When orthorhombic lanthanum scandium oxide (space group #62) is calculated with PW91 (remark: doubtful: it includes the strain energy of another functional's geometry), the formation energy per atom is -3.6 eV atom⁻¹.